Simulation summary

[PBEsol] SnHgZnTe3 in Cm, no. 8: average volume per atom = 33 A^3/atom
[PBEsol] ThPt2Si2 in I4/mmm, no. 139: average volume per atom = 18 A^3/atom